According to DFT (r2SCAN), C3Hf2Mo (P63/mmc, #194) has a density of 11.67 g/cm³, an energy above competing phases of -12 meV/atom, a cohesive energy of 7.65 eV/atom and a states at Fermi level of 0.02 per eV per atom.